Crystal  Space group  Case  Functional  Remark  Result  observed
CO2-III  Cmce  -  GAM  -  theoretical band gap 6.52 eV  -
MgAg2SiTeSe3  Cm  50% unlike-species pairs, Cm ordering  vdW-DF-C09  doubtful: it includes the strain energy of another functional's geometry  energy relative to the Cm order with 67% unlike pairs 79.11 meV/atom  -
WCo4Al5  P4/mmm  -  HISS  -  magnetic moment 0.29 μB/atom  -
SrCaMgAl7  P-4m2  under 2 GPa pressure  r2SCAN meta-GGA  -  lattice constant a 4.343 Å; lattice constant c 22.74 Å; density 2.640 g/cm³; mean distance to the nearest neighbour 2.754 Å; shortest distance from Ca to its first shell of neighbours 3.305 Å; longest distance from Ca to its first shell of neighbours 3.620 Å  -
InSO3H  P-1  -  r2SCAN meta-GGA  -  formation energy -1.08 eV/atom  -
MgGeP2  I-42d  at 1.5 GPa  DD-RSH-CAM  -  theoretical band gap 2.06 eV  MgGeP2 (sphalerite, F-43m) at ambient pressure: band gap = 2.0 eV
BaSc2HfO6  P4/mmm  -  MACE-MPA-0 (machine-learned potential)  -  volume 13.3 Å³/atom  -
C13H6Te12  P-1  -  PBEsol+D3(BJ)  -  density of states within about 0.4 eV of the Fermi level 0.116 states/eV per atom  -